First-principles data

When TaNi (P4/nmm) (+0.75% biaxial strain in the (001) plane) is calculated with r²SCAN, the strain component in the direction normal to (001) is -0.760 %.

When MoPtAl2 (P4/mmm) (-1% (001) biaxial strain) is calculated with r²SCAN, the strain component in the direction normal to (001) is 1.854 %.

When CaAl2Te4 (P4/nbm) (+1% (001) biaxial strain) is calculated with r²SCAN, the strain component in the direction normal to (001) is -0.363 %.

When Au3AsTe4 (I-42m) (+0.75% (001) biaxial strain) is calculated with r²SCAN, the strain component in the direction normal to (001) is -1.204 %.

We ran r²SCAN on VNi6Bi (P4/mmm) (-2% (001) biaxial strain) and found that its strain component in the direction normal to (001) is 2.435 %.

When YScAl2N4 (C2/m) (+4.5% (001) biaxial strain) is calculated with r²SCAN, the strain component in the direction normal to (001) is -4.191 %.

We ran r²SCAN on ordered In0.75Ga0.25N (I-42m) (+3% (001) biaxial strain) and found that its strain component in the direction normal to (001) is -4.090 %.

When VPt (P4/mmm) (+1% biaxial strain in the (001) plane) is calculated with r²SCAN, the strain component in the direction normal to (001) is -0.653 %.

We ran r²SCAN on Ga2GeTe (I-42d) (+1% (001) biaxial strain) and found that its strain component in the direction normal to (001) is -0.851 %.

We ran r²SCAN on ordered Sc0.5Al0.5N (P4/mmm) (+3.6% (001) biaxial strain) and found that its strain component in the direction normal to (001) is -2.232 %.

We ran r²SCAN on Lu2BiAsO8 (C2) (-1.2% (001) biaxial strain) and found that its strain component in the direction normal to (001) is 1.075 %.

We ran r²SCAN on VCrNi8 (P4/m) (+1.2% (001) biaxial strain) and found that its strain component in the direction normal to (001) is -1.524 %.

When ZnSiN2 (I-42d) (+2.4% biaxial strain in the (001) plane) is calculated with r²SCAN, the strain component in the direction normal to (001) is -2.719 %.

We ran r²SCAN on indium(II) oxide (I4/mmm) (+1% (001) biaxial strain) and found that its strain component in the direction normal to (001) is -0.685 %.

We ran r²SCAN on Nb3Au2 (I4/mmm) (-1.2% biaxial strain in the (001) plane) and found that its strain component in the direction normal to (001) is 1.238 %.

We ran r²SCAN on TaNbWMo (I4/mmm) (-1.5% (001) biaxial strain) and found that its strain component in the direction normal to (001) is 1.417 %.

We ran r²SCAN on Ta4AlW5 (P4/mmm) (+0.5% biaxial strain in the (001) plane) and found that its strain component in the direction normal to (001) is -0.440 %.

When Na2HgSe2 (I4/mmm) (+0.8% biaxial strain in the (001) plane) is calculated with r²SCAN, the strain component in the direction normal to (001) is -0.135 %.

We ran r²SCAN on In2SnS (I-42d) (+1.5% (001) biaxial strain) and found that its strain component in the direction normal to (001) is -1.736 %.

When Al3AsSb2 (I-4m2) (-1.2% (001) biaxial strain) is calculated with r²SCAN, the strain component in the direction normal to (001) is 1.137 %.

We ran HSE06 on CaMgS2 (P4/mmm) (+1.2% biaxial strain in the (001) plane) and found that its strain component in the direction normal to (001) is -0.526 %.

We ran r²SCAN on CdZnSnSe4 (I-4) (+1% (001) biaxial strain) and found that its strain component in the direction normal to (001) is -1.113 %.

When tetragonal SiS2 (I-42d) (+0.8% biaxial strain in the (001) plane) is calculated with r²SCAN, the strain component in the direction normal to (001) is -0.856 %.

We ran r²SCAN on CaSnTe2 (P4/mmm) (-1.5% (001) biaxial strain) and found that its strain component in the direction normal to (001) is 0.308 %.